First-principles data

We ran DFT-r2SCAN on SiO2 (No. 152) (α-quartz structure, uniaxial tension along [0001], all other stress components relaxed) and found that its transverse strain perpendicular to the loading direction and to [2-1-10] at 27.5% tensile strain is -6.7 %, its transverse strain perpendicular to the loading direction and to [2-1-10] at 30% tensile strain is -7.5 %, its transverse strain perpendicular to the loading direction and to [2-1-10] at 32.5% tensile strain is -8.2 %, its transverse strain perpendicular to the loading direction and to [2-1-10] at 35% tensile strain is -8.9 %, its transverse strain perpendicular to the loading direction and to [2-1-10] at 37.5% tensile strain is -9.5 % and its transverse strain perpendicular to the loading direction and to [2-1-10] at 40% tensile strain is -10.1 %.
When the (111) surface of ZnS (F-43m) (18.7 Å slab, with a stepped cut in a cell of 7.63 × 7.63 Å at 60°, on one of the slab's two faces, for the S atom 0.81 Å below the outermost atom) is calculated with DFT-r2SCAN (remark: may depend on the slab's thickness), the partial charge from Bader analysis is -0.97 e and the nearest S–Zn separation is 2.275 Å.
We ran transition-state theory on ωB97M(2)//PBE0-D3(BJ) on the gas-phase reaction HfCl3(NHMe) → HfHCl3 + HN=CH2 (remark: not checked against measurements; the saddle lies below the separated products) and found that its log10[k∞(200 °C)/s⁻¹] is -8.5, its log10[k∞(300 °C)/s⁻¹] is -4.5 and its log10[k∞(400 °C)/s⁻¹] is -1.9.
We ran DFT-r2SCAN on cadmium-doped Hf0.5Zr0.5O2 in the polar Pca2_1 phase, Cd on 6.25% of cation sites with compensating V_O on 3.12% of O sites (σ = 0, Hf15Zr15Cd2O62 SQS (one configuration), homogeneous P reversal through Pbcm, O anions traversing the metal planes) (remark: not checked against measurements) and found that its energy barrier to polarisation reversal, ΔE_b is 152.1 meV per formula unit, its energy of the switched state relative to the initial state, with the dopant sites unchanged is 1.5 meV per formula unit and its half of the polarisation reversal 2P_s along the c-axis is 63.9 μC/cm2.